Calculated properties

langasite-type STGS by GGA-PBEsol (remark: of the electrons alone, at long wavelengths) => refractive index 1.87, birefringence 0.0702